DFT results

1. wurtzite InN [P63mc], Ti on In's site, charge +1: HSE06 (remark: from a small supercell, whose images affect the defect strongly) d(Ti–N) to the closest N atom 1.95 Å, Ti–N stretching force constant for the nearest N atom 9.2 eV/Å², 2nd to 4th shortest Ti–N interatomic distance 1.97 Å, bond-stretching force constant between titanium and each of its 2nd to 4th closest nitrogen atoms 8.4 eV/Å²